{"formula": "InSbSTe2", "sg": "R3m, #160", "case": "Bi atom occupying a Te lattice site (6-fold site), 1/14 substitution", "xc": "PBE+D3(BJ)", "lattice parameter along the a axis [angstrom]": 4.218, "cell length c [angstrom]": 27.38, "average of the 6 shortest interatomic distances from the doping site [angstrom]": 3.121, "lattice volume change on a per-atom basis [%]": 0.203}
{"formula": "ZrHfCN", "sg": "P3m1, #156", "case": "neutral Zr vacancy, 36-atom supercell", "xc": "PBEsol", "N(E) within ~0.4 eV of E_F [states/eV per atom]": 0.309}
{"formula": "BiSbSeTe2", "sg": "R3m", "xc": "r2SCAN+D3(BJ)", "remark": "doubtful: it includes the strain energy of another functional's geometry", "formation energy per atom [eV/atom]": -0.26}
{"formula": "(100) PdPtSi surface", "sg": "I-4m2, #119", "case": "6.1 Å thick", "xc": "PBE", "γ_surf [J m-2]": 1.24}